a free-standing (101) film of 6 cation layers cut from rutile (P42/mnm) GeO2, 2×1 cell, with 2 H2O taken up on each face per 46 Å² cell / one-shot HSE06 on r2SCAN+rVV10 orbitals and geometries (remark: the same calculation in r2SCAN+rVV10 missed its lab check) / surface energy (mean of both faces, relative to the crystal and free H2O at 0 K) 0.58 J/m² / energy change from the bare film (per H2O taken up, negative if favorable) -1.477 eV
amorphous In-Ga-Zn oxide (In:Ga:Zn = 2:3:1), O atom (bonded to 1 In and 2 Ga; 2.48 Å from the defect) at an O vacancy (charge 0; the missing O was bonded to 2 In and 1 Ga; nearest metals In at 2.2 Å, In at 2.3 Å, Ga at 2.9 Å, In at 3.0 Å and Zn at 3.4 Å) / LAK on r2SCAN geometries (remark: such values missed their lab check; a learned potential made the glass; it may ionize in a larger cell) / quadrupole coupling C_Q of ¹⁷O 5.62 MHz